First-principles data

intermetallic Mo<sub>2</sub>CoAl<sub>9</sub> (No. 1), neutral Co-on-Al antisite defect (Co<sub>Al</sub>) (site 1 of 5), 36-atom supercell by r²SCAN => mean outward NN displacement Δr around the defect -0.054 Å, greatest distance moved by any host atom 0.273 Å
TaVSi (tantalum vanadium silicide) (No. 189), neutral vanadium-on-Ta antisite defect, 27-atom supercell by r²SCAN (remark: doubtful) => mean outward NN displacement Δr around the defect -0.021 Å, greatest distance moved by any host atom 0.046 Å
TaMo<sub>3</sub>Se<sub>6</sub>Te<sub>2</sub> (No. 1), neutral Mo vacancy defect (Vac<sub>Mo</sub>) (site 3 of 3), 24-atom supercell by r2SCAN+rVV10 => mean outward NN displacement Δr around the defect 0.007 Å, greatest distance moved by any host atom 0.409 Å
Ga<sub>5</sub>NPAs<sub>3</sub> (No. 8), neutral Ga vacancy defect (Vac<sub>Ga</sub>) (site 2 of 5), 30-atom supercell by r²SCAN (remark: doubtful: the result may have an error that comes from the set-up or the analysis) => mean outward NN displacement Δr around the defect 0.228 Å